r2SCAN meta-GGA predicts that intermetallic SrZn₂Al₂ (No. 69) has a lattice parameter a of 6.017 Å, a length of lattice vector b of 6.024 Å, a lattice parameter c of 11.23 Å, a mass per unit volume of 4.444 g/cm3, a nearest-neighbor distance averaged over all atoms of 2.723 Å and an average distance d_avg from Zn to the 5 nearest atoms of 2.608 Å.
DD-RSH-CAM+SOC gives Ba2Cu3AgO4 (C2/m) a computed smallest direct gap of 3.659 eV.
DFT (PBEsol) predicts that intermetallic NbPdGa (No. 187) (remark: without LO-TO splitting) has a top zone-centre optical mode of 244 cm-1.
r2SCAN meta-GGA predicts that Al₃In₃NP₅ (No. 156) (under uniaxial strain of +1.5% in the [11̄00] direction, other dimensions fixed) has a computed energy band gap of 0.0 eV.
DFT (PBEsol) gives LuAlSi₂ (lutetium aluminum silicide) (No. 164) a mean atomic volume of 18 Å^3/atom.
PET-OMat-S (machine-learned potential) gives TiCuAl2 (P4/mmm) (remark: without LO-TO splitting) a top zone-centre optical mode of 365 cm-1.
r2SCAN meta-GGA gives Ga₂InB₂N₅ (No. 160) (P = 1.5 GPa) (remark: without LO-TO splitting) a top zone-centre optical mode of 1251 cm-1.
r2SCAN meta-GGA gives K₂SrSnTe₄ (potassium strontium tin telluride) (No. 121) (uniaxial strain ∥ [100]: -0.75%) (remark: doubtful) a static dielectric constant κ of 10.